Computed values

ωB97M-V//ωB97X-D3(BJ) predicts that gaseous Y(NMe2)3 (name: tris(dimethylamido)yttrium) (remark: not checked against measurements) has a vertical ionization energy of 7.43 eV, an adiabatic ionization energy of 6.86 eV, a vertical electron affinity of 0.03 eV, an adiabatic electron affinity of 0.34 eV and an anion vertical detachment energy of 0.53 eV.
RPBE on r2SCAN geometries gives iridium hopping between interstitial positions in Hf [#194] (remark: the same calculation in r2SCAN missed its lab check; a lower path may be missing) an energy of the highest saddle above the substitutional guest of 1.91 eV.
TASK predicts that an O vacancy defect near the interface of an amorphous SiO2 film with a β-Ga2O3(-201) substrate (5.7 Å into the amorphous SiO2 from interface 1, at a site bonded to 2 Si) (remark: one site in one model; not converged with the cell's size; the same calculation in HSE06 missed its lab check) has an effective correlation energy U (charge +1) of -1.89 eV.
LC-ωPBE-D3(BJ)/SMD//B3LYP-D4 with no outer waters predicts that the reaction [Cd(C2O4)(H2O)4] + C2O4²⁻ ⇌ [Cd(C2O4)2(H2O)2]²⁻ + 2 H2O in aqueous solution (ligand, in any protonation state: oxalate) (remark: the same calculation in ωB97M-V/SMD missed its lab check; the method's mean absolute error on like measurements is 10.4 log units) has a log10 of the binding constant at 25 °C of 9.6.
PBE0-D3(BJ)/SMD//B3LYP-D4 gives Ga–As bond cleavage in Ga(OH)2(H2O)-AsH2 (a cluster model of GaAs) by HF in aqueous solution (4 further explicit waters, etchant at 1 mol/L, an alternative to the lowest path found, direct path with no adduct) (remark: this method missed its lab check; the metal has fewer neighbors than in many solids, so may react far more easily than its film; the metal may hold too few waters; ωB97M-V's barriers on metals are below measured ones) a Gibbs energy barrier at 25 °C (largest rise from the reactants or any minimum reached first) of 84.9 kJ/mol.
B3LYP-D4/C-PCM gives the first transition state in the aqueous cleavage of the Si-O bond of Si(OSiH3)F2-OSiH3 (a cluster model of SiO2) by F⁻ (no further explicit waters, etchant at 1 mol/L, associative path; at this point: Si-F forms) a Si-O distance (bond to the leaving group) of 1.596 Å, a magnitude of the imaginary frequency of 87 cm-1, a Si-F distance (forming bond) of 2.900 Å and an angle between the forming bond and the bond to the leaving group of 76 degrees.
HSE06 predicts that a defect pair of a lanthanum atom occupying a hafnium lattice site and a zirconium atom occupying a hafnium lattice site in HfO2 [#29] (charge 0, spin 1/2, about C1 symmetry, nucleus: O with 3 Hf at 2.11 to 2.24 Å and 1 La at 2.43 Å, 4.66 Å from the atom with the most spin) (remark: a lower, rearranged state exists; the electron may be partly the host's own) has a principal ¹⁷O hyperfine value (smallest in size) of -0.80 MHz, a principal ¹⁷O hyperfine value (middle in size) of -0.81 MHz, a principal ¹⁷O hyperfine value (largest in size) of -9.67 MHz and a core-polarization part of the isotropic ¹⁷O hyperfine coupling of 2.48 MHz.
RPBE//rev-vdW-DF2 predicts that CO2 on η2-CuAl(001) with mixed Al/Cu termination (cell axes ordered b < c < a) (remark: the same calculation in rev-vdW-DF2 missed its lab check on binding energies) has a harmonic free energy of adsorption at 10 Pa (200 °C) of 0.43 eV, a harmonic free energy of adsorption at 10 Pa (300 °C) of 0.68 eV and a harmonic free energy of adsorption at 10 Pa (400 °C) of 0.93 eV.
r2SCAN predicts that an O atom (bonded to 3 Ga; 3.01 Å from the defect) at an O vacancy holding one H (charge -1; as H on metal; the missing O was bonded to 3 Ga; nearest metals Ga at 1.4 Å, Ga at 1.7 Å, Ga at 2.1 Å, Ga at 3.1 Å and Ga at 3.5 Å) in amorphous Ga2O3 (remark: such values missed their lab check; a learned potential made the glass; metals trap two of the electrons) has a quadrupole coupling C_Q of ¹⁷O of 4.20 MHz and a field-gradient asymmetry η of 0.19.
rev-vdW-DF2 predicts that the band of the Si-C stretch of CH3 bonded to Si (one mode per cell) at the reacting site after the step Ga(CH3)3(g) → Ga(CH3)2* + CH3* (at two bonded surface atoms (bare Si and bare Si)) on otherwise H-terminated Si(110) (1.3 nm² cell) (remark: not checked against measurements; the product may have lower forms) has an infrared intensity (per cell, field normal to the surface) of 0.6 km/mol.
PBEsol on HSE06 geometries gives a defect pair of a gallium atom occupying a silicon lattice site and a sulfur atom occupying an oxygen lattice site in low quartz (SiO2) (charge 0, spin 1/2, about C1 symmetry, nucleus: O with 2 Si at 1.61 to 1.62 Å, 3.07 Å from the atom with the most spin) an isotropic ¹⁷O hyperfine coupling a of -3.17 MHz, an axial ¹⁷O hyperfine coupling b (A∥ = a + 2b) of -2.02 MHz, a quadrupole coupling eQVzz/h of ¹⁷O of -5.23 MHz and a net spin on the atom (in its Voronoi cell) of 0.013 electrons.
r2SCAN gives β-Ga2O3:Nb (C2/m, [Nb] = 6.3×10²⁰ cm⁻³, on 1.67% of Ga sites) (periodic array of neutral dopants, site beside 6 O, at the undoped r2SCAN lattice, site symmetry m, no spin-orbit coupling) (remark: not checked against measurements; dopant states pin the Fermi level, so the carrier count is an estimate) a mean energy of the lowest majority-spin Nb d level in the conduction band (above the valence band edge) of 3.80 eV, a bottom of the lowest majority-spin Nb d level in the conduction band (above the valence band edge) of 3.79 eV, a top of the lowest majority-spin Nb d level in the conduction band (above the valence band edge) of 3.80 eV, a filling of the lowest majority-spin Nb d level in the conduction band of 7 % and a share on Nb of the lowest majority-spin Nb d level in the conduction band of 76 %.
HSE06-D3(BJ) on r2SCAN+rVV10 geometries gives a single Si atom on suspended single-layer h-BN containing a double vacancy (remark: barely checked against measurements; bonds of the sheet break open) an energy relative to an adatom on the pristine sheet (at its deepest site) of -8.79 eV.
r2SCAN gives a germanium atom occupying a zirconium lattice site in ZrC [#225] a Bader charge of Ge of 1.29 e, a magnetic moment of Ge of 0 μB, a relaxation volume of -2.8 Å³ and a shortest Ge-C distance of 2.15 Å.
r2SCAN predicts that an excess Sb atom in non-crystalline Ir45Ta55 (relaxed from the largest voids, mean over sites) (remark: a learned potential made the glass) has a Bader charge of Sb (at rest) of -0.21 e, a Bader volume of Sb (at rest) of 19.2 Å³, a magnetic moment of Sb (at rest) of 0 μB and a distance from Sb to its nearest atom (at rest) of 2.58 Å.
PBEsol ΔSCF on HSE06 geometries gives an O atom (bonded to 1 H at 1.00 Å, 1 Ga at 1.84 Å and 1 Zn at 2.02 Å; bonded to the added H; 0.7 Å into the amorphous InGa3Zn2O8 from the interface) at N on O's site with added H (charge +4; spin moment 2 μB; 0.4 Å into the amorphous InGa3Zn2O8 from the interface) in a stack of a-Al2O3/a-InGa3Zn2O8 stack (remark: atoms' shifts narrowly missed their lab check; one small model of the interface; includes a wider rearrangement of the stack; an unsure alignment) an initial-state part of the O 1s shift (relative to the same atom without the defect) of 1.11 eV and a final-state (screening) part of the O 1s shift (relative to the same atom without the defect) of 0.67 eV.